Within r2SCAN+U, hexagonal AlCu₂FeO₁₀Sc₄ in #187 is found to have a total magnetic moment per atom of 0.0 μB/atom.

Within r2SCAN+rVV10, orthorhombic Mo₂S₆V in #63 is found to have a total magnetic moment per atom of 0.0 μB/atom.

Within HSE, ScOsO4 in I41md is found to have a total magnetic moment per atom of 0.0 μB/atom.

trigonal Cr₂Ni₂Se₅ in #143 was studied in r2SCAN+rVV10 (remark: the magnetic order is undecided), where its total magnetic moment per atom equals 0.6 μB/atom.

hexagonal Br₄CsLiMg in #173 was studied in r²SCAN, where its total magnetic moment per atom equals 0.0 μB/atom.

trigonal CrGa₂ScSe₆ in #156 was studied in r2SCAN+rVV10 (remark: the magnetic order is undecided), where its total magnetic moment per atom equals 0.3 μB/atom.

Within HSEsol, monoclinic Br₉K₂Ta₃ in #12 is found to have a total magnetic moment per atom of 0.0 μB/atom.

Within r2SCAN+rVV10, monoclinic Ga₂S₅Ti in #8 is found to have a total magnetic moment per atom of 0.0 μB/atom.

Within r2SCAN+U+rVV10, BiCrGeO5 in Fmm2 is found to have a total magnetic moment per atom of 0.0 μB/atom.

monoclinic Fe₁₉Ga₉O₄₀ in #5 was studied in r2SCAN+U, where its total magnetic moment per atom equals 0.9 μB/atom.

Within r2SCAN+U, tetragonal NiO₄Os in #109 is found to have a total magnetic moment per atom of 0.0 μB/atom.

Within r2SCAN+rVV10, monoclinic AlCrFeScTe₆ in #11 is found to have a total magnetic moment per atom of 0.0 μB/atom.

Within r2SCAN+rVV10, Al2HfSe5 in P21/m is found to have a total magnetic moment per atom of 0.0 μB/atom.

Within r2SCAN+rVV10, monoclinic AuF₇Ru in #4 is found to have a total magnetic moment per atom of 0.0 μB/atom.

hexagonal N₅Nb₂Ti₂Zr in #187 was studied in r²SCAN (remark: the magnetic order is undecided), where its total magnetic moment per atom equals 0.1 μB/atom.

triclinic O₇TiW₂ in #2 was studied in r2SCAN+U+rVV10, where its total magnetic moment per atom equals 0.0 μB/atom.

hexagonal Mg₃O₄V in #194 was studied in r²SCAN, where its total magnetic moment per atom equals 0.0 μB/atom.

Within r²SCAN, Ni2WAl in P-1 is found to have a total magnetic moment per atom of 0.0 μB/atom.

Within r2SCAN+rVV10, hexagonal As₃ScSe₆ in #174 is found to have a total magnetic moment per atom of 0.0 μB/atom.

Within r2SCAN+U, Nd4Cu5O11 in C2/m (remark: 4f moments left out) is found to have a total magnetic moment per atom of 0.0 μB/atom.

Within r2SCAN+U, monoclinic O₇V₂W in #8 is found to have a total magnetic moment per atom of 0.0 μB/atom.

Within r²SCAN, tetragonal Hg₂NbV₅ in #115 (remark: the magnetic order is undecided) is found to have a total magnetic moment per atom of 0.2 μB/atom.

Within r2SCAN+U, monoclinic MgO₂Ti in #5 is found to have a total magnetic moment per atom of 0.0 μB/atom.

tetragonal Mg₅P₂Te₂ in #137 was studied in r2SCAN+rVV10, where its total magnetic moment per atom equals 0.0 μB/atom.